Simulation summary

## formation of PtH(CH3)2Br from Pt(CH3)2 and HBr by gas-phase oxidative addition
ωB97X-D3(BJ) results
atomic charge of Pt in the first reactant from Hirshfeld population analysis: 0.17 e
Br–H bond length (reacting bond, second reactant): 1.42 angstrom
Br–H Mayer bond order in the second reactant (reacting bond): 0.99
Hirshfeld (stockholder) charge of bromine in the second reactant: -0.10 e